First-principles data

Crystal; Space group; Case; Functional; Remark; Result
ZnSe; -; substitutional B on the Se site; r²SCAN with HSE06 band edges; the host's gap may be too narrow; "E(3+/0) - E_VBM 0.63 eV; E_CBM - E(3+/0) 1.79 eV"
4H-SiC; -; complex formed by substitutional P on the Si site and a C vacancy, on the hexagonal site of Si and the quasi-cubic site of C, net spin 0 μB at charge +3 and 1 μB at charge +2, in a metastable form at charge +2; DFT (r2SCAN); "the pair isn't bound at some charges; this method missed its lab check"; "E(3+/2+) - E_VBM 0.22 eV; E_CBM - E(3+/2+) 2.38 eV"
HfO2; #29; substitutional As on the O site, on the 4a site with 3 Hf + 1 O neighbours at a mean 2.21 Å; DD-RSH-CAM; "an unsure finite-size correction; this method missed its lab check"; "E(7+/5+) - E_VBM 2.69 eV; E_CBM - E(7+/5+) 4.43 eV"
rhombohedral LaAlO3; R-3c; interstitial Cl; hybrid DFT (HSE06); "a lower state may be missing; not converged with the cell's size; r2SCAN misplaces the host's 4f levels; the host's gap may be too narrow; the guest may have taken a host atom's site; this method missed its lab check"; "E(1+/1−) - E_VBM 3.13 eV; E_CBM - E(1+/1−) 2.35 eV"
Ga3AlP4; #215; interstitial Ni, an ordered alloy; r²SCAN with HSE06 band edges; "a lower state may be missing; less sure for a partly filled d or f shell"; "E(1+/0) - E_VBM 0.58 eV; donor ionization energy (1+/0) 1.71 eV"
WO3; #14; substitutional As on the O site, on the 4e site with 2 W neighbours at a mean 1.91 Å; DD-RSH-CAM; "a lower state may be missing; an unsure finite-size correction; this method missed its lab check"; "E(7+/5+) - E_VBM 2.10 eV; E_CBM - E(7+/5+) 1.76 eV"
anatase TiO2; #141; substitutional Ni on the Ti site, net spin 1 μB at charge +1 and 0 μB at charge 0; hybrid DFT (HSE06); "the same atoms are lower as another defect; the host itself traps this carrier about as well"; "E(1+/0) - E_VBM 0.82 eV; donor ionization energy (1+/0) 2.85 eV"
c-In2O3; -; complex formed by substitutional Mg on the In site and substitutional N on the O site, in its lowest form at each charge; DD-r²SCAN; not checked against measurements; "E(2+/1+) - E_VBM 2.39 eV; ∂(ε(+2/+1) − E_VBM)/∂P -28 meV/GPa; ∂(E_CBM − ε(+2/+1))/∂P 64 meV/GPa"